Simulation summary

Q: What does r2SCAN meta-GGA give for La6CoRhPt2 (R3)?
A: The mean Bader atomic volume of lanthanum is 28.6 Å^3, the mean Bader atomic volume of cobalt is 26.7 Å^3, the mean Bader atomic volume of rhodium is 31.9 Å^3 and the mean Bader atomic volume of platinum is 34.2 Å^3.